When Sc1 Zr2 (I4/mmm, No. 139) is calculated with vdW-DF2, the softest optical mode frequency at q = 0 (negative if unstable) is 78.70 cm-1. When Mo6 Ti1 W4 Zr1 (C2/m, No. 12) (fixed ZrTiV4Mo6 cell) is calculated with optB88-vdW, the calculated band gap is 0.0 eV. When pyrite-type silica (at 1.5 gigapascals) is calculated with vdW-DF3-opt1, the softest optical mode frequency at q = 0 (negative if unstable) is 325.6 cm-1. We ran SevenNet-l3i5 (machine-learned potential) on Cu2 Sr1 (Fd-3m, No. 227) and found that its bulk modulus is 57 GPa.